DFT-PBE predicts that the (112̄0) Pb₂SnS₂Se surface (space group P3m1) (film thickness 4.3 Å) has a mean NN distance of 2.702 Å, a film thickness measured between the outermost atomic centers of 2.147 Å and a minimum interatomic distance of 2.616 Å.

TPSS predicts that S substituting for Cl in FePCl (space group Pmn21) (12.5% S) has a total spin magnetic moment of the cell of 1 Bohr magnetons and a maximum site-projected spin moment of 0.672 Bohr magnetons.